Computed values

Calculations on the Mn2Sb3Te (100) surface (Pm) (a half-occupied layer of Mn termination above Sb) with DFT (r2SCAN) yield a work function of 4.61 eV.

Calculations on the AlY2Ge3 (100) surface (Pnma) (Ge termination above Al) with DFT (r2SCAN) yield a work function of 4.12 eV.

Calculations on the (110) surface of NbTe4 (P4/ncc) (ending in 2 Te over Te) with r2SCAN+rVV10 yield a work function of 4.67 eV.

With r2SCAN+rVV10, we obtain for the Ca5As3 (10-10) surface (P63/mcm) (CaAs termination above Ca) a work function of 2.58 eV.

With DFT (r2SCAN), we obtain for the (010) surface of Ti4NiC2 (Cmcm) (ending in half a plane of Ti over Ti) a work function of 3.16 eV.

Calculations on the (001) surface of LuPt2Si2 (P4/nmm) (ending in Lu over Si) with DFT (r2SCAN) yield a work function of 2.67 eV.

Calculations on the Mg4BaSi3 (001) surface (P4/mmm) (a half-occupied layer of Ba termination above Si) with DFT (r2SCAN) yield a work function of 2.78 eV.

Calculations on the Ta4SiC2 (001) surface (Cmcm) (TaSi termination above Ta) with DFT (r2SCAN) yield a work function of 4.02 eV.

With DFT (r2SCAN), we obtain for the PbHgCa (11-24) surface (P63/mmc) (PbHgCa termination above PbHgCa) a work function of 3.70 eV.

With DFT (r2SCAN), we obtain for the V2CAs (10-10) surface (P63/mmc) (As (out of V2As) termination above 2 V (out of V2As) and 2 C) a work function of 4.67 eV.

Calculations on the (0001) surface of SmRhIn (P-62m) (ending in Sm3Rh over Rh2In3) with DFT (r2SCAN) yield a work function of 3.06 eV.

Calculations on the half-Heusler SnPdHf (100) surface (HfSn termination above Pd) with DFT (r2SCAN) yield a work function of 3.86 eV.